Formula & Space group & Functional & Result \\
\hline
tetragonal Li$_2$OsF$_6$ & P4$_2$/mnm, no. 136 & r2SCAN meta-GGA & spin polarisation of a current along its best direction 0.0 %; largest altermagnetic splitting 0.00 eV; mean altermagnetic splitting 0.000 eV; lead of the best altermagnetic order over the best other -0.4 meV per magnetic atom \\
tetragonal KTlRuF$_6$ & I-4m2, no. 119 & r2SCAN meta-GGA & spin polarisation of a current along its best direction 0.0 %; largest altermagnetic splitting 0.00 eV; mean altermagnetic splitting 0.000 eV \\
double perovskite Ba$_2$YbRuO$_6$ & - & r2SCAN meta-GGA & spin polarisation of a current along its best direction 0.0 %; largest altermagnetic splitting 0.00 eV; mean altermagnetic splitting 0.000 eV \\
orthorhombic NaMnFeF$_7$ & Imma, no. 74 & r²SCAN+U & spin polarisation of a current along its best direction 0.0 %; largest altermagnetic splitting 0.00 eV; mean altermagnetic splitting 0.000 eV; lead of the best altermagnetic order over the best other -3.3 meV per magnetic atom \\
monoclinic CsCo$_2$ClF$_5$ & Cc, no. 9 & r2SCAN meta-GGA & spin polarisation of a current along its best direction 97 %; largest altermagnetic splitting 0.43 eV; mean altermagnetic splitting 0.041 eV; lead of the best altermagnetic order over the best other 20.4 meV per magnetic atom \\
monoclinic KMoF$_4$ & P2$_1$/c, no. 14 & r²SCAN+U & spin polarisation of a current along its best direction 0.0 %; largest altermagnetic splitting 0.00 eV; mean altermagnetic splitting 0.000 eV; lead of the best altermagnetic order over the best other -1.4 meV per magnetic atom \\
monoclinic Mn$_3$VPN$_5$ & P2$_1$, no. 4 & r2SCAN meta-GGA & spin polarisation of a current along its best direction 0.0 %; largest altermagnetic splitting 0.00 eV; mean altermagnetic splitting 0.000 eV; lead of the best altermagnetic order over the best other -31.0 meV per magnetic atom \\
8H-Ba$_2$CrTaO$_6$ & - & r²SCAN+U & spin polarisation of a current along its best direction 0.0 %; largest altermagnetic splitting 0.00 eV; mean altermagnetic splitting 0.000 eV; lead of the best altermagnetic order over the best other -6.0 meV per magnetic atom \\
monoclinic Na$_3$MoF$_6$ & P2$_1$/c, no. 14 & r²SCAN+U & spin polarisation of a current along its best direction 0.0 %; largest altermagnetic splitting 0.00 eV; mean altermagnetic splitting 0.000 eV; lead of the best altermagnetic order over the best other -0.1 meV per magnetic atom \\
monoclinic WO2 & P21/c & r²SCAN+U & spin polarisation of a current along its best direction 0.0 %; largest altermagnetic splitting 0.00 eV; mean altermagnetic splitting 0.000 eV; lead of the best altermagnetic order over the best other -218.7 meV per magnetic atom \\
FeMoO₄ (ferrous molybdate) & P-42₁m & r²SCAN+U & spin polarisation of a current along its best direction 0.0 %; largest altermagnetic splitting 0.00 eV; mean altermagnetic splitting 0.000 eV; lead of the best altermagnetic order over the best other -10.4 meV per magnetic atom \\
Ca2Ru2O7 & Fd-3m & r2SCAN meta-GGA & spin polarisation of a current along its best direction 0.0 %; largest altermagnetic splitting 0.00 eV; mean altermagnetic splitting 0.000 eV; lead of the best altermagnetic order over the best other -5.7 meV per magnetic atom \\
tetragonal MnSbO$_4$ & I4$_1$md, no. 109 & r²SCAN+U & spin polarisation of a current along its best direction 0.0 %; largest altermagnetic splitting 0.00 eV; mean altermagnetic splitting 0.000 eV; lead of the best altermagnetic order over the best other -49.9 meV per magnetic atom \\
rhombohedral RbFe(SeO$_3$)(SeO$_4$) & R-3m, no. 166 & r²SCAN+U & spin polarisation of a current along its best direction 0.0 %; largest altermagnetic splitting 0.00 eV; mean altermagnetic splitting 0.000 eV \\
monoclinic LiCa$_2$OsO$_6$ & P2$_1$/c, no. 14 & r2SCAN meta-GGA & spin polarisation of a current along its best direction 0.0 %; largest altermagnetic splitting 0.00 eV; mean altermagnetic splitting 0.000 eV; lead of the best altermagnetic order over the best other -24.4 meV per magnetic atom \\
2H-barium manganese trioxide & P6$_3$/mmc, no. 194 & r²SCAN+rVV10 & spin polarisation of a current along its best direction 0.0 %; largest altermagnetic splitting 0.00 eV; mean altermagnetic splitting 0.000 eV; lead of the best altermagnetic order over the best other -1.8 meV per magnetic atom \\
tetragonal K$_5$CoO$_2$S & P4/mmm, no. 123 & r²SCAN+rVV10 & spin polarisation of a current along its best direction 0.0 %; largest altermagnetic splitting 0.00 eV; mean altermagnetic splitting 0.000 eV \\
LiV2F6 & P42/mnm & r²SCAN+U+rVV10 & spin polarisation of a current along its best direction 0.0 %; largest altermagnetic splitting 0.00 eV; mean altermagnetic splitting 0.000 eV; lead of the best altermagnetic order over the best other -45.6 meV per magnetic atom \\
TaVO4 & I41md & r²SCAN+U & spin polarisation of a current along its best direction 0.0 %; largest altermagnetic splitting 0.00 eV; mean altermagnetic splitting 0.000 eV; lead of the best altermagnetic order over the best other -33.2 meV per magnetic atom \\
cubic Li$_6$CoCl$_8$ & Fm-3m, no. 225 & r²SCAN+U & spin polarisation of a current along its best direction 0.0 %; largest altermagnetic splitting 0.00 eV; mean altermagnetic splitting 0.000 eV \\
monoclinic CsIrCl$_5$ & P2/c, no. 13 & r²SCAN+rVV10 & spin polarisation of a current along its best direction 0.0 %; largest altermagnetic splitting 0.00 eV; mean altermagnetic splitting 0.000 eV; lead of the best altermagnetic order over the best other -3.6 meV per magnetic atom \\
tetragonal FeN (iron mononitride) & P4$_2$/mmc, no. 131 & r2SCAN meta-GGA & spin polarisation of a current along its best direction 36 %; largest altermagnetic splitting 1.73 eV; mean altermagnetic splitting 0.608 eV; lead of the best altermagnetic order over the best other 0.9 meV per magnetic atom \\
monoclinic ScCoSn & Cm, no. 8 & r2SCAN meta-GGA & spin polarisation of a current along its best direction 0.0 %; largest altermagnetic splitting 0.00 eV; mean altermagnetic splitting 0.000 eV; lead of the best altermagnetic order over the best other -5.8 meV per magnetic atom \\
monoclinic MnSb$_4$ & P2$_1$/c, no. 14 & r²SCAN+rVV10 & spin polarisation of a current along its best direction 0.0 %; largest altermagnetic splitting 0.00 eV; mean altermagnetic splitting 0.000 eV; lead of the best altermagnetic order over the best other -74.0 meV per magnetic atom \\
CoRuO4 & I41md & r²SCAN+U & spin polarisation of a current along its best direction 0.0 %; largest altermagnetic splitting 0.00 eV; mean altermagnetic splitting 0.000 eV; lead of the best altermagnetic order over the best other -496.3 meV per magnetic atom \\
orthorhombic VOBr$_2$ (vanadium(IV) oxybromide) & Imm2, no. 44 & r²SCAN+U & spin polarisation of a current along its best direction 0.0 %; largest altermagnetic splitting 0.00 eV; mean altermagnetic splitting 0.000 eV \\
monoclinic MnPO$_4$·H$_2$O & C2/c, no. 15 & r²SCAN+U+rVV10 & spin polarisation of a current along its best direction 0.0 %; largest altermagnetic splitting 0.00 eV; mean altermagnetic splitting 0.000 eV; lead of the best altermagnetic order over the best other -3.6 meV per magnetic atom \\
triclinic Rb$_2$Cu$_3$ScF$_{12}$ & P1, no. 1 & r2SCAN meta-GGA & spin polarisation of a current along its best direction 0.0 %; largest altermagnetic splitting 0.00 eV; mean altermagnetic splitting 0.000 eV; lead of the best altermagnetic order over the best other -32.1 meV per magnetic atom \\
orthorhombic RbOsTaO$_6$ & Imma, no. 74 & r²SCAN+rVV10 & spin polarisation of a current along its best direction 0.0 %; largest altermagnetic splitting 0.00 eV; mean altermagnetic splitting 0.000 eV; lead of the best altermagnetic order over the best other -5.7 meV per magnetic atom \\
KFeTaN3 & Cc & r²SCAN+rVV10 & spin polarisation of a current along its best direction 0.0 %; largest altermagnetic splitting 0.00 eV; mean altermagnetic splitting 0.000 eV; lead of the best altermagnetic order over the best other -0.8 meV per magnetic atom \\
Cu3Au2O6 & C2 & r2SCAN meta-GGA & spin polarisation of a current along its best direction 0.0 %; largest altermagnetic splitting 0.00 eV; mean altermagnetic splitting 0.000 eV; lead of the best altermagnetic order over the best other -8.2 meV per magnetic atom \\
tetragonal NiMn$_2$O$_6$ & P4$_2$/mnm, no. 136 & r²SCAN+U & spin polarisation of a current along its best direction 0.0 %; largest altermagnetic splitting 0.00 eV; mean altermagnetic splitting 0.000 eV; lead of the best altermagnetic order over the best other -5.8 meV per magnetic atom \\